DFT results

At the r²SCAN level, La5Pt2Sb in No. 140 shows an electric field gradient Vzz at Sb of -1.80 ×10²¹ V/m², an EFG asymmetry (Sb) of 0.00, an absolute value of the nuclear quadrupole coupling constant of antimony of 23.6 MHz and a maximum antimony nuclear quadrupole resonance (NQR) frequency of 7.09 MHz.
At the HSE06 level, C6H8AgN3O2 in No. 4 shows a calculated band gap Eg of 5.3 eV.
At the r²SCAN + SOC level, Fe15Co in Pm-3m shows an orbital moment μL of Co for spins parallel to the a axis of 0.067 μ_B.
According to r²SCAN, BaSr8Ca3 in P-31m has a shortest Sr–Ca bond length of 4.12 angstrom and a shortest Ba–Sr bond length of 4.25 angstrom.
According to r²SCAN+rVV10 shifted to the HSE06 gap, NbI4 in No. 36 has a real part of the refractive index for E ∥ a at 589 nm of 3.54, a refractive index for 589 nm light polarised parallel to the b-axis of 3.54 and a RI at 589 nm (along c) of 4.45.
At the r²SCAN level, NiRuAl2 in No. 123 shows a B0 of 202 GPa.
According to r²SCAN+U, Y2MgMnO6 in No. 14 has an electric field gradient Vzz at Y of -7.38 ×10²¹ V/m², an EFG asymmetry (Y) of 0.27, an electric field gradient Vzz at Mg of -0.37 ×10²¹ V/m², an EFG asymmetry (Mg) of 0.78, an absolute value of the nuclear quadrupole coupling constant of magnesium of 1.79 MHz and a maximum magnesium nuclear quadrupole resonance (NQR) frequency of 0.491 MHz.
According to r²SCAN, Zr2AgGa in No. 225 has a Re εr at 633 nm wavelength of 1.1 and an ε2 at 633 nm of 24.
According to r²SCAN, La2CuGe3 in No. 25 has a n(Ge 4s) per atom summed over filled states of 1.3, a band center ε_4s − EF of occupied Ge states of -8.99 eV, a n(Ge 4p) per atom summed over filled states of 2.9 and a band center ε_4p − EF of occupied Ge states of -3.02 eV.
At the r²SCAN+rVV10 level, RbPdAuCl6 in No. 8 shows a n(Rb 4p) per atom summed over filled states of 6.0, a centroid of the occupied Rb 4p PDOS (E_VBM = 0) of -9.23 eV, a n(Pd 4d) per atom summed over filled states of 8.8, a centroid of the occupied Pd 4d PDOS (E_VBM = 0) of -1.61 eV, a n(Au 5d) per atom summed over filled states of 9.0 and a centroid of the occupied Au 5d PDOS (E_VBM = 0) of -4.89 eV.
According to r²SCAN, Na4TlY3O8 in No. 166 has a conduction-band effective mass parallel to the ab plane of 0.33 m0 and an electron effective mass along [001] of 0.63 m0.
At the r²SCAN+rVV10 level, C7H5AgN2 in P21/c shows a mh* normal to the bc plane of 1.1 m0, a hole effective mass along b of 1.8 m0 and a hole eff. mass (c direction) of 6.8 m0.
According to r²SCAN, PrNiGe3 in No. 65 has an electric field gradient Vzz at Ni of -4.11 ×10²¹ V/m², an EFG asymmetry (Ni) of 0.06, an absolute value of the nuclear quadrupole coupling constant of nickel of 16.1 MHz and a maximum nickel nuclear quadrupole resonance (NQR) frequency of 8.06 MHz.
At the HSE06 level, MnThBr6 in No. 162 shows a calculated minimum direct band gap of 3.92 eV and a calculated band gap with SOC of 3.87 eV.
According to r²SCAN+rVV10, C10H10BiN11 in No. 36 has an energy above hull (E_hull) of 345 meV atom⁻¹, a cohesive energy per atom of 4.70 eV atom⁻¹, a mass density of 2.30 g/cm^3 and a DFT+SOC formation energy of 0.177 eV atom⁻¹.
At the HSE06 level, YCuOS in Pmmn shows a calculated minimum direct band gap of 2.52 eV and a calculated band gap with SOC of 2.51 eV.